Computed values

Crystal  Space group  Case  Method  Result
KB3S5  P1  -1.2% uniaxial strain along [010]  evGW0@r²SCAN  calculated bandgap 4.61 eV
YZr2Al6  P6/mmm  -  HISS  DOS within ~0.2 eV of EF 0.267 states/eV per atom
zirconium(IV) telluride  No. 12  -  r2SCAN  DOS within ~0.2 eV of EF 0.130 states/eV per atom; Voigt–Reuss–Hill shear modulus 25.52 GPa; Hill-averaged Young's modulus 61.29 GPa; Poisson's ratio (Hill) 0.201; vL (polycrystal) 3.371 km/s; transverse wave speed cT in a polycrystalline solid 2.062 km/s
Pd-Al compound PdAl2  No. 225  ε_biax = +3.6% in the (001) plane  MEAM (force field)  lowest zone-center optical phonon frequency (negative if imaginary) 193.4 1/cm
Nb4VN5 (niobium vanadium nitride)  No. 38  -  PBEsol  lowest zone-center optical phonon frequency (negative if imaginary) 209.5 1/cm
Y2Al2Se (yttrium aluminum selenide)  No. 166  -  PBEsol  Voigt–Reuss–Hill shear modulus 48.73 GPa; Hill-averaged Young's modulus 120.0 GPa; stiffness matrix element C11 161.0 GPa; stiffness matrix element C12 49.41 GPa; stiffness matrix element C13 46.41 GPa; stiffness matrix element C33 89.94 GPa
PbSr3S4  P4/mmm  on the lattice of BaSr3S4  HSE06  mean distance to the closest neighbouring atom 3.052 angstrom; average Pb-site bond length (6 nearest neighbors) 3.068 angstrom
La2RuCuC (lanthanum ruthenium copper carbide)  No. 123  -  r2SCAN  bulk resistivity × MFP, c direction 10.99 10⁻¹⁶ Ω m²